Simulation summary

Formula & Space group & System & Method & Remark & Result \\
\hline
cubic Mo & Im-3m, no. 229 & strained +1.5% in shear between [110] and [001] & PBEsol & - & mean NN distance 2.691 Å; minimum first-shell coordination distance d_min of Mo 2.691 Å; longest Mo–X distance (X = first-shell neighbor) 2.729 Å \\
cubic Pt-Sn compound PtSn2 & Fm-3m, no. 225 & lattice fixed to that of PtAl2 & PBEsol & - & mean NN distance 2.553 Å; mean bond length between the Sn site and its 4 nearest neighbours 2.553 Å \\
RbICl2 & R-3m & on the lattice of CsICl2 & r²SCAN & - & mean NN distance 2.836 Å; mean bond length between the Rb site and its 8 nearest neighbours 3.685 Å \\
wurtzite ZnO & P63mc & +2.25% biaxial strain in the (0001) plane, other dimensions held & PBEsol & - & mean NN distance 2.001 Å; minimum first-shell coordination distance d_min of Zn 2.001 Å; longest Zn–X distance (X = first-shell neighbor) 2.004 Å \\
tetragonal CdZn2Se3 (cadmium zinc selenide) & I-4m2, no. 119 & lattice fixed to that of MgZn2Se3 & PBEsol & - & mean NN distance 2.458 Å; mean bond length between the Cd site and its 4 nearest neighbours 2.596 Å \\
PtCu & P-6m2 & on the lattice of AlCu & PBEsol & - & mean NN distance 2.566 Å; mean bond length between the Pt site and its 12 nearest neighbours 2.660 Å \\
cubic La-Tl compound LaTl & Pm-3m, no. 221 & lattice fixed to that of CaTl & PBEsol & - & mean NN distance 3.311 Å; mean bond length between the La site and its 8 nearest neighbours 3.311 Å \\
tetragonal CuMgAs (copper magnesium arsenide) & P4/nmm, no. 129 & lattice fixed to that of NaMgAs & PBEsol & - & mean NN distance 2.424 Å; mean bond length between the Cu site and its 13 nearest neighbours 3.439 Å \\
3R-CaSi2 & R-3m, no. 166 & uniaxial ε_[1-100] = +2.4%, ε_⊥ = 0 & PBEsol & - & mean NN distance 2.639 Å; minimum first-shell coordination distance d_min of Si 2.421 Å; longest Si–X distance (X = first-shell neighbor) 2.435 Å \\
hcp Li & - & uniaxial ε_[0001] = +3%, ε_⊥ = 0 & PBEsol & doubtful: the k-mesh, or the interpolation on it, may be too coarse & mean NN distance 3.033 Å; minimum first-shell coordination distance d_min of Li 3.033 Å; longest Li–X distance (X = first-shell neighbor) 3.147 Å \\
bcc K & - & uniaxial ε_[110] = +2%, ε_⊥ = 0 & PBEsol & - & mean NN distance 4.518 Å; minimum first-shell coordination distance d_min of K 4.518 Å; longest K–X distance (X = first-shell neighbor) 4.579 Å \\
trigonal BaSi2 (barium silicide) & P-3m1, no. 164 & lattice fixed to that of CaSi2 & PBEsol & - & mean NN distance 2.561 Å; mean bond length between the Ba site and its 6 nearest neighbours 3.122 Å \\
trigonal Y2O2S & P-3m1, no. 164 & lattice fixed to that of La2O2S & PBEsol & - & mean NN distance 2.432 Å; mean bond length between the Y site and its 4 nearest neighbours 2.361 Å \\
c-BN & - & uniaxial ε_[110] = -3%, ε_⊥ = 0 & PBEsol & - & mean NN distance 1.534 Å; minimum first-shell coordination distance d_min of N 1.534 Å; longest N–X distance (X = first-shell neighbor) 1.559 Å \\
AgAl3 & I4/mmm & on the lattice of CuAl3 & PBEsol & - & mean NN distance 2.756 Å; mean bond length between the Ag site and its 12 nearest neighbours 2.756 Å \\
defect chalcopyrite CdGa2Se4 & I-4 & on the lattice of CdAl2Se4 & PBEsol & - & mean NN distance 2.454 Å; mean bond length between the Ga site and its 4 nearest neighbours 2.424 Å \\
rhombohedral Al-Cu compound AlCu & R-3m, no. 166 & lattice fixed to that of PtCu & PBEsol & - & mean NN distance 2.635 Å; mean bond length between the Al site and its 12 nearest neighbours 2.667 Å \\
tetragonal ZnSnP2 (zinc tin phosphide) & I-42d, no. 122 & lattice fixed to that of ZnSnAs2 & PBEsol & - & mean NN distance 2.504 Å; mean bond length between the P site and its 4 nearest neighbours 2.537 Å \\
PbTiO3 & P4mm & +3% biaxial strain in the (001) plane, other dimensions held & PBEsol & - & mean NN distance 2.011 Å; minimum first-shell coordination distance d_min of Pb 2.512 Å; longest Pb–X distance (X = first-shell neighbor) 2.876 Å \\
wurtzite InN & P63mc & +3.6% biaxial strain in the (0001) plane, other dimensions held & PBEsol & - & mean NN distance 2.199 Å; minimum first-shell coordination distance d_min of In 2.199 Å; longest In–X distance (X = first-shell neighbor) 2.211 Å \\
tetragonal LaCuSb2 (lanthanum copper antimonide) & P4/nmm, no. 129 & lattice fixed to that of LaAgSb2 & PBEsol & - & mean NN distance 2.933 Å; mean bond length between the Cu site and its 8 nearest neighbours 2.884 Å \\
berndtite (SnS2) & P-3m1, no. 164 & ε_biax = +1.5% in the (0001) plane, all other strains zero & PBE+D3(BJ) & - & mean NN distance 2.599 Å; minimum first-shell coordination distance d_min of Sn 2.599 Å; longest Sn–X distance (X = first-shell neighbor) 2.599 Å \\
rhombohedral B6P & R-3m, no. 166 & ε_biax = +2.4% in the (0001) plane, all other strains zero & PBEsol & - & mean NN distance 1.791 Å; minimum first-shell coordination distance d_min of B 1.757 Å; longest B–X distance (X = first-shell neighbor) 1.959 Å \\
purple plague (AuAl2) & - & lattice fixed to that of AuGa2 & PBEsol & - & mean NN distance 2.634 Å; mean bond length between the Al site and its 4 nearest neighbours 2.634 Å \\